DFT results

Within DFT-HSE06, a neutral vacancy on the N sublattice (next to 3 Al and 1 In) in In3Al4N7 (space group Imm2, No. 44) (28-atom simulation cell) (remark: doubtful) is found to have a net spin moment of the cell of 0.500 μB and a largest spin moment on one atom of 0.025 μB.
The (110) surface of Ag2HgGeS2Te2 (space group Fmm2) (12.0 Å film) was studied in DFT-HSE06, where its calculated smallest direct gap equals 1.879 eV.